Compound & Space group & System & Theory & Remark & Result \\
\hline
Fe3NiAs4 & Pm & (10-1) surface & r2SCAN & on the first side of (10−1), C next to Fe, O to As and Fe & E_a(CO₂* dissociation, r2SCAN) 1.18 eV; r2SCAN activation energy for CO₂ dissociation from the gas phase 0.997 eV; r²SCAN co-adsorption energy of adjacent CO₂ fragments 0.02 eV; r2SCAN TS energy for CO₂ dissociation relative to the gas-phase molecule and clean surface 1.00 eV \\
TlPb4Se5 & I4/mmm & (001) surface & r2SCAN & on the TlSe side of (001), C next to Tl, O to Se & E_a(CO₂* dissociation, r2SCAN) 3.43 eV; r2SCAN activation energy for CO₂ dissociation from the gas phase 3.285 eV; r2SCAN TS energy for CO₂ dissociation relative to the gas-phase molecule and clean surface 3.29 eV \\
CaBe2Ge2-type Ni₂LaAs₂ & - & (112) surface & r2SCAN & on (112), next to La and Ni & E_a(CO₂* dissociation, r2SCAN) 1.36 eV; r²SCAN co-adsorption energy of adjacent CO₂ fragments -0.05 eV; r2SCAN TS energy for CO₂ dissociation relative to the gas-phase molecule and clean surface -0.01 eV \\
Cu₃RhSm₄ & Pmm2, orthorhombic & (001) surface & r2SCAN & on the first side of (001), nearest to Cu and Sm & E_a(CO₂* dissociation, r2SCAN) 0.69 eV \\